Simulation summary

DFT-r2SCAN run on LuBeAlO4 in Pnma, no. 62 finished: bulk elastic modulus = 199 GPa